Simulation summary

With LDA, we obtain for Ni3CoSi4 (No. 6) a density of states N(E) averaged over approximately EF ± 0.2 eV of 0.292 states/eV per atom.
Calculations on TiAl3O6 (R3) with PBEsol yield a density of states N(E) averaged over approximately EF ± 0.2 eV of 0.482 states/eV per atom, a spin polarisation of the electronic states near the Fermi level of 100 % and a highest spin moment of any atom of 0.860 μ_B.
With WC, we obtain for CoPdCu (P-3m1) (+1.5% biaxial strain in the (0001) plane) a density of states N(E) averaged over approximately EF ± 0.2 eV of 0.956 states/eV per atom, a spin polarisation of the electronic states near the Fermi level of -65.61 % and a highest spin moment of any atom of 1.761 μ_B.
Calculations on TiNb4CN4 (No. 160) (under an applied pressure of 5 GPa) with PBE yield a density of states N(E) averaged over approximately EF ± 0.2 eV of 0.447 states/eV per atom.
With PBE, we obtain for CeIn2As2 (No. 164) (remark: doubtful) a density of states N(E) averaged over approximately EF ± 0.2 eV of 1.698 states/eV per atom.
With r2SCAN, we obtain for Ru2TaTi (No. 123) (under an applied pressure of 8 GPa) a density of states N(E) averaged over approximately EF ± 0.2 eV of 0.673 states/eV per atom and a mean Fermi speed of 3.286 10⁵ m/s.
With PBEsol, we obtain for Ti3ZrN4 (C2/m) a density of states N(E) averaged over approximately EF ± 0.2 eV of 0.403 states/eV per atom.
Calculations on HfBe5 (No. 191) (+4.5% shear, axes [1-100] and [0001]) with PBE yield a density of states N(E) averaged over approximately EF ± 0.2 eV of 0.232 states/eV per atom, an energy difference ΔE with respect to the unstrained lattice of 10.39 meV per atom and a shear stress σs of 7.259 GPa.